## tetragonal ScTaO4 (scandium tantalate) [I4_1md]
PBE results
mean electron effective mass: 0.90 m_e

## Cu3Au-type Cu3Pt(111) slab, t_film = 6.4 Å
PBE results
remark: doubtful
density of states within about 0.2 eV of the Fermi level: 0.343 states/eV per atom

## wurtzite aluminum nitride(11-20) slab, t_film = 9.4 Å
PBEsol results
ionization energy: 5.89 eV
experimental value: AlN (P63mc): ionisation energy 9.5 eV (air-exposed epitaxial film, unchanged after sputter and anneal, synchrotron ARUPS)

## N-phase sodium niobate(11-20) slab, t_film = 10.8 Å
LDA results
ionization energy: 6.88 eV

## monoclinic Cu3Se2 [Cm], tellurium incorporated on the selenium sublattice, 1-in-12 replacement
SCAN results
remark: doubtful: it includes the strain energy of another functional's geometry
substitution energy: 0.29 eV

## hexagonal MoS2Se2Ta [P-6m2]
r2SCAN results
density of states within about 0.4 eV of the Fermi level: 0.407 states/eV per atom

## monoclinic C3Ge2Si7 [Cm], neutral silicon vacancy defect (site 7 of 7), calculated in a cell of 36 atoms
LDA results
largest spin moment on one atom: 0.001 μB

## tetragonal AlLiSi(001) slab [P4/nmm], t_film = 19.9 Å
MACE-MPA-0 (machine-learned potential) results
surface energy: 0.45 J/m2

## rhombohedral GeSi [R-3m], carbon incorporated on the germanium sublattice, 1-in-14 replacement
PBEsol results
substitution energy: 1.44 eV

## orthorhombic Al2Hf3N2Zr3 [Amm2]
PBEsol results
formation energy: -1.07 eV/atom

## orthorhombic B2CoFeNi2(110) slab [Fmm2], t_film = 3.6 Å
PBE results
density of states within about 0.2 eV of the Fermi level: 0.814 states/eV per atom
spin polarisation near the Fermi level: -50.15 %
largest spin moment on one atom: 2.558 μB

## monoclinic MoReSe4 [Cm], 2D form, 2-layer slab
LDA results
density of states within about 0.2 eV of the Fermi level: 0.429 states/eV per atom

## rhombohedral Fe2O3 (ferric oxide) [R-3c], (0001) face, t_film = 6.6 Å
CHGNet 0.3.0 (machine-learned potential) results
surface energy: 0.75 J/m2
experimental value: Fe2O3 (haematite, R-3c): mean surface energy 1.357 J/m² (surface free energy in vacuo)

## tetragonal BaCu4O4Sr [I-4m2]
PBEsol results
mean electron effective mass: 0.36 m_e

## rhombohedral B2NP(11-20) slab [R3m], t_film = 8.7 Å
optB88-vdW results
ionization energy: 5.08 eV

## triclinic YScO3 (yttrium scandate) [P-1], neutral yttrium antisite on the scandium site, supercell size: 30 atoms, reference: pure elements
r2SCAN results
formation energy: -0.15 eV

## CoNiGeSi [P21], (100) surface, 13.5 Å film
PBEsol results
mean distance to the nearest neighbour: 2.289 Å
distance between the film's outermost nuclei: 12.98 Å
shortest distance between two atoms: 2.185 Å

## MgZn2S3 [P3m1], (11-20) surface, 3.9 Å film
PBEsol results
electron affinity: 3.29 eV

## LiAg [P3m1], neutral Ag vacancy (site 2 of 2), 36-atom cell
r2SCAN+D4 results
density of states within about 0.4 eV of the Fermi level: 0.328 states/eV per atom

## tetragonal SeTeZn2 [P-4m2], cadmium incorporated on the zinc sublattice, 1-in-16 replacement
PBE results
calculated widest gap near the Fermi level: 0.967 eV
calculated gap between filled and empty levels: 0.967 eV
experimental value: undoped ZnSe0.5Te0.5 (alloy, F-43m): band gap 2.3 eV

## monoclinic CrO12TeW2 [Pm]
PBE results
density of states within about 0.4 eV of the Fermi level: 0.287 states/eV per atom

## CsCl-type RuZr(110) slab, t_film = 18.3 Å
PBE results
density of states within about 0.2 eV of the Fermi level: 0.523 states/eV per atom

## orthorhombic NbPSe(100) slab [Immm], t_film = 5.1 Å
PET-OMat-S (machine-learned potential) results
surface energy: 1.03 J/m2

## rhombohedral germanium telluride, neutral tellurium vacancy defect, 32-atom supercell at +1.6% equibiaxial strain parallel to (0001), Ge-rich growth conditions
PBEsol results
formation energy: 1.77 eV